Simulation summary

Task: estimate the ωB97M-V//ωB97X-D3(BJ) result for removal of one neutral oxygen atom from gaseous RhO(OH)2⁻ to leave Rh(OH)2⁻ (remark: not checked against measurements; unsure, as CCSD(T) disagrees; a ground state's spin is unsure).
Answer: dissociation energy (T = 0 K) 3.76 eV

Task: estimate the ωB97M-V//ωB97X-D3(BJ) result for the gas-phase dissociation IrCp(NH3)⁺ → IrCp + NH3⁺ (remark: not checked against measurements).
Answer: dissociation energy (T = 0 K) 6.07 eV

Q: What does ωB97M-V//ωB97X-D3(BJ) give for the gas-phase dissociation In(SiCl3)Cl2⁻ → In(SiCl3)Cl + Cl⁻ (remark: not checked against measurements)?
A: The dissociation energy (T = 0 K) is 2.65 eV.

Q: What does ωB97M-V//ωB97X-D3(BJ) give for the gas-phase release of a singly charged oxygen cation from ReO2(NH2)⁺ to form ReO(NH2) (remark: not checked against measurements)?
A: The dissociation energy (T = 0 K) is 11.76 eV.

Task: estimate the ωB97M-V//ωB97X-D3(BJ) result for the gas-phase dissociation SbH(NHMe)2⁺ → SbH(NHMe) + NHMe⁺ (rearranged) (remark: not checked against measurements).
Answer: dissociation energy (T = 0 K) 0.64 eV

Task: estimate the ωB97M-V//ωB97X-D3(BJ) result for the gas-phase dissociation CBr⁻ → C⁻ + Br (remark: not checked against measurements).
Answer: dissociation energy (T = 0 K) 3.45 eV

Q: What does ωB97M-V//ωB97X-D3(BJ) give for anion dissociation (MnF2⁻ → MnF + F⁻, gas phase) (remark: not checked against measurements)?
A: The dissociation energy (T = 0 K) is 3.49 eV.

Task: estimate the ωB97M-V//ωB97X-D3(BJ) result for the dissociation of MoH(CO)4⁺ into MoH(CO)3⁺ and CO in the gas phase (remark: not checked against measurements).
Answer: dissociation energy (T = 0 K) 1.38 eV

Q: What does ωB97M-V//ωB97X-D3(BJ) give for the dissociation of rearranged CrO2I2⁺ into CrO2I and I⁺ in the gas phase (remark: not checked against measurements; unsure, as CCSD(T) disagrees; the double hybrid and the other functionals disagree; includes a large, rough spin-orbit shift)?
A: The dissociation energy (T = 0 K) is 2.40 eV.

Task: estimate the ωB97M-V//ωB97X-D3(BJ) result for the gas-phase dissociation Zr(OtBu)⁻ → Zr⁻ + OtBu (remark: not checked against measurements; an atom's spin-orbit lowering may be too small).
Answer: dissociation energy (T = 0 K) 4.93 eV

Task: estimate the ωB97M-V//ωB97X-D3(BJ) result for the gas-phase dissociation SiFClI2⁺ → SiFClI⁺ + I (remark: not checked against measurements).
Answer: dissociation energy (T = 0 K) 1.20 eV

Task: estimate the ωB97M-V//ωB97X-D3(BJ) result for anion dissociation (FeF2(CO)3⁻ → FeF(CO)3 + F⁻, gas phase) (remark: not checked against measurements; far from the other functionals; a ground state's spin is unsure).
Answer: dissociation energy (T = 0 K) 2.44 eV